{"compound": "ReH2Br6", "space_group": "P21/c", "method": "r2SCAN+rVV10", "mean Bader basin volume (Re) [Å³]": 15.1, "mean Bader basin volume (H) [Å³]": 3.6, "mean Bader basin volume (Br) [Å³]": 32.9}
{"compound": "CmCO", "space_group": "C2/m", "method": "DFT (r2SCAN)", "mean Bader basin volume (Cm) [Å³]": 17.7, "mean Bader basin volume (C) [Å³]": 15.0, "mean Bader basin volume (O) [Å³]": 13.6}